DFT results

According to r²SCAN+SOC, Ca substituting for Pd (site 2 of 2) in TiAl3-type Pd3In (I4/mmm, No. 139) (1 in 24) has a mean density of states in a window of roughly ±0.4 eV centred on E_F of 0.390 states/eV per atom.